Compound, Space group, Theory, Result
Ti3Ta2Ag2C3, "R3m, #160", DFT-r2SCAN, density 9.21 g/cm³; energy above competing phases 20 meV/atom; cohesive energy 6.50 eV/atom; states at Fermi level 0.49 per eV per atom
Sr3Cu2As2F2, "R-3m, #166", DFT-r2SCAN, magnetic moment 0.00 μB per atom
K2Ag2ZrTe4, C222, r²SCAN+rVV10, density 4.99 g/cm³; energy above competing phases 16 meV/atom; cohesive energy 3.55 eV/atom
Cs2Sn2Se3, "I2_13, #199", r²SCAN+rVV10, volume 44.5 Å³ per atom